monoclinic TiHfS2Se2 (C2/m), 2D sheet, 1-layer slab
functional: r2SCAN
conduction band minimum below the vacuum level: 5.49 eV

trigonal Al3BN2P2 (P3m1), (11-20) slab, 4.9 Å thick film
functional: PBEsol
conduction band minimum below the vacuum level: 3.99 eV

Cu2HfSSe2 (C2/m), (001) surface, 6.6 Å film
functional: r2SCAN+D3(BJ)
conduction band minimum below the vacuum level: 3.66 eV

Y2Ge3N4O3 (P-421m), (100) surface, 7.8 Å film
functional: HSE06
conduction band minimum below the vacuum level: 3.19 eV

Li2Ba2PSb (P-6m2), (11-20) surface, 7.0 Å film
functional: HSE06
conduction band minimum below the vacuum level: 2.16 eV

hexagonal BeO (beryllia) (P6_3/m), (0001) slab, 5.5 Å thick film
functional: PBEsol
conduction band minimum below the vacuum level: 1.69 eV
measured: BeO (P63mc): electron affinity = 1.5 eV

orthorhombic magnesium cadmium mercury telluride Mg2Cd2HgTe5 (Imm2), (100) slab, 6.9 Å thick film
functional: MS0
conduction band minimum below the vacuum level: 3.52 eV

tetragonal Cs5HF4 (I4/m), (110) slab, 13.4 Å thick film
functional: PBEsol
conduction band minimum below the vacuum level: 0.63 eV